Calculated properties

According to r²SCAN+U, low-temperature 4H-strontium manganese trioxide (at 600 K) has a median free path ℓ of the phonons that carry heat of 1.4 nm, a median vg of heat-carrying phonons of 2.5 km s⁻¹ and a median phonon lifetime (heat-carrying modes) of 0.66 ps.
According to r²SCAN, MgSi₂B₁₂ [Pnma] (at 600 K) has a median free path ℓ of the phonons that carry heat of 60 nm, a median vg of heat-carrying phonons of 7.0 km s⁻¹ and a median phonon lifetime (heat-carrying modes) of 7.6 ps.
At the r²SCAN level, SrTiO3 [P21/m] (at 300 K) shows a median free path ℓ of the phonons that carry heat of 20 nm, a median vg of heat-carrying phonons of 3.1 km s⁻¹ and a median phonon lifetime (heat-carrying modes) of 6.6 ps.
According to r²SCAN+U, Ga₂CrMoO₆ [C2/c] (at 600 K) has a median free path ℓ of the phonons that carry heat of 71 nm, a median vg of heat-carrying phonons of 3.4 km s⁻¹ and a median phonon lifetime (heat-carrying modes) of 17 ps.